{"formula": "GaAl3P2As2", "sg": "Pmm2", "xc": "PBEsol", "remark": "without LO-TO splitting", "highest optical phonon frequency at Γ [1/cm]": 437}